Computed values

Task: estimate the DFT-PBEsol result for Ag₂Ga (space group P-62m).
Answer: total DOS at the Fermi energy 0.291 states/eV per atom

Task: estimate the LAK result for PtSeTe (space group P3m1) (P = 2 GPa).
Answer: total DOS at the Fermi energy 0.289 states/eV per atom and mean magnitude of the group velocity on the Fermi surface 4.994 10⁵ m/s